First-principles data

formula	symmetry	system	functional	result
Au3In	Pmmn	-	G0W0 from r2SCAN	τ_e at 2 eV (G₀W₀) 20.0 fs; single-shot GW inelastic MFP of excited electrons at 2 eV 20.8 nm; single-shot GW inelastic MFP of excited electrons at 5 eV 4.6 nm; τ_h at 2 eV (G₀W₀) 15.3 fs; G0W0 hole inelastic mean free path at 2 eV 12.7 nm
Y2ZnTe	Cmcm	-	G0W0 from r2SCAN	τ_e at 2 eV (G₀W₀) 3.8 fs; single-shot GW inelastic MFP of excited electrons at 2 eV 1.3 nm; single-shot GW inelastic MFP of excited electrons at 5 eV 0.4 nm; τ_h at 2 eV (G₀W₀) 1.9 fs; G0W0 hole inelastic mean free path at 2 eV 0.8 nm
In3Sn	C2/m	-	G0W0 from r2SCAN	τ_e at 2 eV (G₀W₀) 12.1 fs; single-shot GW inelastic MFP of excited electrons at 2 eV 15.7 nm; single-shot GW inelastic MFP of excited electrons at 5 eV 3.15 nm; τ_h at 2 eV (G₀W₀) 10.5 fs; G0W0 hole inelastic mean free path at 2 eV 12.3 nm
HfOs2	I4_1/amd	start: r²SCAN	G0W0 from r2SCAN	τ_e at 2 eV (G₀W₀) 7.41 fs; single-shot GW inelastic MFP of excited electrons at 2 eV 2.9 nm; τ_h at 2 eV (G₀W₀) 3.5 fs; G0W0 hole inelastic mean free path at 2 eV 0.9 nm; single-shot GW inelastic MFP of excited electrons at 5 eV 0.7 nm
La5Bi4Te	Immm	-	G0W0 from r2SCAN	τ_e at 2 eV (G₀W₀) 7.4 fs; single-shot GW inelastic MFP of excited electrons at 2 eV 0.4 nm; single-shot GW inelastic MFP of excited electrons at 5 eV 0.6 nm; τ_h at 2 eV (G₀W₀) 9.5 fs; G0W0 hole inelastic mean free path at 2 eV 2.05 nm
CaIrSn	P4/nmm	start: r²SCAN	G0W0 from r2SCAN	τ_e at 2 eV (G₀W₀) 4.4 fs; single-shot GW inelastic MFP of excited electrons at 2 eV 2.2 nm; τ_h at 2 eV (G₀W₀) 7.1 fs; G0W0 hole inelastic mean free path at 2 eV 1.91 nm; single-shot GW inelastic MFP of excited electrons at 5 eV 0.5 nm
Ca3Au	Pnma	-	G0W0 from r2SCAN	τ_e at 2 eV (G₀W₀) 3.4 fs; single-shot GW inelastic MFP of excited electrons at 2 eV 0.5 nm; single-shot GW inelastic MFP of excited electrons at 5 eV 0.1 nm; τ_h at 2 eV (G₀W₀) 1.9 fs; G0W0 hole inelastic mean free path at 2 eV 0.6 nm
HfTaC2	R-3m	-	G0W0 from r2SCAN	τ_e at 2 eV (G₀W₀) 10.8 fs; single-shot GW inelastic MFP of excited electrons at 2 eV 7.6 nm; single-shot GW inelastic MFP of excited electrons at 5 eV 1.81 nm; τ_h at 2 eV (G₀W₀) 18.6 fs; G0W0 hole inelastic mean free path at 2 eV 11.8 nm
Cu2In3	P-3m1	-	G0W0 from r2SCAN	τ_e at 2 eV (G₀W₀) 13.8 fs; single-shot GW inelastic MFP of excited electrons at 2 eV 17.5 nm; single-shot GW inelastic MFP of excited electrons at 5 eV 4.0 nm; τ_h at 2 eV (G₀W₀) 15.3 fs; G0W0 hole inelastic mean free path at 2 eV 13.5 nm
ScZrSn	P4/nmm	-	G0W0 from r2SCAN	τ_e at 2 eV (G₀W₀) 4.4 fs; single-shot GW inelastic MFP of excited electrons at 2 eV 0.9 nm; single-shot GW inelastic MFP of excited electrons at 5 eV 0.4 nm; τ_h at 2 eV (G₀W₀) 4.8 fs; G0W0 hole inelastic mean free path at 2 eV 1.2 nm
InHf3N2	P6_3/mmc	-	G0W0 from r2SCAN	τ_e at 2 eV (G₀W₀) 9.0 fs; single-shot GW inelastic MFP of excited electrons at 2 eV 4.4 nm; single-shot GW inelastic MFP of excited electrons at 5 eV 0.7 nm; τ_h at 2 eV (G₀W₀) 4.6 fs; G0W0 hole inelastic mean free path at 2 eV 2.2 nm
SrY4Se5	R-3m	-	G0W0 from r2SCAN	τ_e at 2 eV (G₀W₀) 3.9 fs; single-shot GW inelastic MFP of excited electrons at 2 eV 1.7 nm; single-shot GW inelastic MFP of excited electrons at 5 eV 0.57 nm; τ_h at 2 eV (G₀W₀) 2.6 fs; G0W0 hole inelastic mean free path at 2 eV 1.0 nm